Computed values

compound & symmetry & theory & result \\
\hline
Tl(BF4)F & P-1 & r²SCAN & mean Bader charge (Tl) 1.45 e; mean Bader charge (B) 2.52 e; mean Bader charge (F) -0.79 e \\
thulium nickel boride Tm$_2$Ni$_3$B$_6$ & Cmmm & r²SCAN & mean Bader charge (Tm) 1.77 e; mean Bader charge (Ni) -0.14 e; mean Bader charge (B) -0.52 e \\
mercury indium tin bromide HgIn$_2$SnBr$_4$ & C2/m & r2SCAN+rVV10 & mean Bader charge (Hg) -0.07 e; mean Bader charge (In) 0.74 e; mean Bader charge (Sn) 1.18 e; mean Bader charge (Br) -0.65 e \\
La$_2$NiAg intermetallic & P2$_1$/m & r²SCAN & mean Bader charge (La) 1.20 e; mean Bader charge (Ni) -1.33 e; mean Bader charge (Ag) -1.07 e \\
In$_2$Bi intermetallic & I4/mmm & r2SCAN+rVV10 & mean Bader charge (In) 0.12 e; mean Bader charge (Bi) -0.24 e \\
LaIrCd intermetallic & Cmcm & r²SCAN & mean Bader charge (La) 1.47 e; mean Bader charge (Ir) -1.24 e; mean Bader charge (Cd) -0.23 e \\
barium ytterbium ruthenium oxide Ba$_3$YbRu$_2$O$_9$ & P6$_3$/mmc & r²SCAN & mean Bader charge (Ba) 1.61 e; mean Bader charge (Yb) 2.08 e; mean Bader charge (Ru) 1.94 e; mean Bader charge (O) -1.20 e \\
titanium vanadium nitride Ti$_3$VN$_4$ & Cmmm & r²SCAN & mean Bader charge (Ti) 1.87 e; mean Bader charge (V) 1.58 e; mean Bader charge (N) -1.80 e \\
potassium sodium molybdenum sulfide KNaMoS$_4$ & P2$_1$/m & r2SCAN+rVV10 & mean Bader charge (K) 0.85 e; mean Bader charge (Na) 0.88 e; mean Bader charge (Mo) 1.61 e; mean Bader charge (S) -0.84 e \\
lanthanum palladium copper silicide LaPdCuSi$_2$ & I$\bar{4}$m2 & r²SCAN & mean Bader charge (La) 1.55 e; mean Bader charge (Pd) -0.87 e; mean Bader charge (Cu) -0.18 e; mean Bader charge (Si) -0.25 e \\
Sr$_6$Ag$_3$Au intermetallic & P2$_1$/m & r²SCAN & mean Bader charge (Sr) 1.16 e; mean Bader charge (Ag) -1.69 e; mean Bader charge (Au) -1.87 e \\
terbium palladium phosphide Tb$_3$Pd$_7$P$_4$ & C2/m & r²SCAN & mean Bader charge (Tb) 1.69 e; mean Bader charge (Pd) -0.33 e; mean Bader charge (P) -0.69 e \\
iron palladium oxide FePdO$_4$ & I4$_1$md & r2SCAN+U & mean Bader charge (Fe) 2.00 e; mean Bader charge (Pd) 1.60 e; mean Bader charge (O) -0.90 e \\
C$_{10}$H$_{16}$Cl$_2$N$_2$O$_4$ & P2$_1$/c & r2SCAN+rVV10 & mean Bader charge (C) 0.48 e; mean Bader charge (H) 0.18 e; mean Bader charge (O) -1.21 e; mean Bader charge (N) -1.15 e; mean Bader charge (Cl) -0.27 e \\
Pd$_6$PtAu$_2$ intermetallic & C2/m & r²SCAN & mean Bader charge (Pd) 0.07 e; mean Bader charge (Pt) -0.20 e; mean Bader charge (Au) -0.11 e \\
BiSe2 & P1 & r2SCAN+rVV10 & mean Bader charge (Bi) 1.11 e; mean Bader charge (Se) -0.56 e \\
Rb2TlRuCl6 & I4/m & r2SCAN+rVV10 & mean Bader charge (Rb) 0.88 e; mean Bader charge (Tl) 0.77 e; mean Bader charge (Ru) 1.21 e; mean Bader charge (Cl) -0.62 e \\
Ca$_5$Cr$_3$O$_{12}$Cl & P6$_3$ & r2SCAN+U & mean Bader charge (Ca) 1.64 e; mean Bader charge (Cr) 2.09 e; mean Bader charge (Cl) -0.82 e; mean Bader charge (O) -1.14 e \\
cesium sodium chloride Cs$_5$NaCl$_6$ & C2/m & r2SCAN+rVV10 & mean Bader charge (Cs) 0.85 e; mean Bader charge (Na) 0.90 e; mean Bader charge (Cl) -0.86 e \\
lanthanum palladium platinum germanide La$_2$Pd$_4$Pt$_2$Ge & I4/mmm & r²SCAN & mean Bader charge (La) 1.67 e; mean Bader charge (Pd) -0.48 e; mean Bader charge (Pt) -0.89 e; mean Bader charge (Ge) 0.35 e \\
Sr2MgPd3As4 & P-4m2 & r²SCAN & mean Bader charge (Sr) 1.43 e; mean Bader charge (Mg) 1.60 e; mean Bader charge (Pd) -0.49 e; mean Bader charge (As) -0.75 e \\
actinium copper oxide Ac$_4$CuO$_7$ & C2/m & r2SCAN+U & mean Bader charge (Cu) 0.95 e; mean Bader charge (Ac) 2.22 e; mean Bader charge (O) -1.41 e \\
hafnium titanium arsenide HfTiAs$_2$ & P$\bar{3}$m1 & r²SCAN & mean Bader charge (Hf) 1.69 e; mean Bader charge (Ti) 1.45 e; mean Bader charge (As) -1.57 e \\
LuRb3P2S8 & #4 & r2SCAN+rVV10 & mean Bader charge (Rb) 0.84 e; mean Bader charge (Lu) 2.01 e; mean Bader charge (P) 1.63 e; mean Bader charge (S) -0.97 e \\
Ba$_5$SnBi$_2$ intermetallic & Pnma & r2SCAN+rVV10 & mean Bader charge (Ba) 1.16 e; mean Bader charge (Sn) -2.07 e; mean Bader charge (Bi) -1.87 e \\
NaSrAsO$_4$ & Pnma & r²SCAN & mean Bader charge (Na) 0.89 e; mean Bader charge (Sr) 1.67 e; mean Bader charge (As) 2.77 e; mean Bader charge (O) -1.33 e \\
yttrium aluminum sulfide Y$_3$AlS$_6$ & Cmc2$_1$ & r²SCAN & mean Bader charge (Y) 2.05 e; mean Bader charge (Al) 2.35 e; mean Bader charge (S) -1.42 e \\
Rb6HgO4 & P63mc & r²SCAN & mean Bader charge (Rb) 0.78 e; mean Bader charge (Hg) 0.65 e; mean Bader charge (O) -1.34 e \\
Mg3HfRh4 & P4/mmm & r²SCAN & mean Bader charge (Mg) 1.59 e; mean Bader charge (Hf) 1.63 e; mean Bader charge (Rh) -1.60 e \\
ScZrPdZn & P4mm & r²SCAN & mean Bader charge (Sc) 1.52 e; mean Bader charge (Zr) 1.32 e; mean Bader charge (Pd) -1.65 e; mean Bader charge (Zn) -1.19 e \\
Mg$_2$SnGeN$_4$ & Pmn2$_1$ & r²SCAN & mean Bader charge (Mg) 1.70 e; mean Bader charge (Sn) 1.99 e; mean Bader charge (Ge) 2.05 e; mean Bader charge (N) -1.86 e \\
Sr4Sb2N & I4/mmm & r2SCAN+rVV10 & mean Bader charge (Sr) 1.39 e; mean Bader charge (Sb) -1.90 e; mean Bader charge (N) -1.75 e \\